First-principles data

When ScAlB2O6 [C2/c] is calculated with r²SCAN, the bulk elastic modulus is 233 GPa.
When WTcIr2 [P4/mmm] is calculated with r²SCAN, the bulk elastic modulus is 355 GPa.